Crystal & Symmetry & System & Functional & net spin moment [Bohr magnetons per atom] \\
\hline
(100)-oriented La3Fe2B2N3 surface & I4/mmm & 3.6 Å film & PBEsol+SOC & 0.47 \\
(110)-oriented MnAuAg surface & I4mm & 9.4 Å film & LDA & 1.37 \\
(110)-oriented MnAgAl2 surface & P4/mmm & 5.9 Å film & LDA & 0.72 \\
(110)-oriented ScCrO4 surface & I41/amd & 4.8 Å film & GGA-PBEsol & 0.17 \\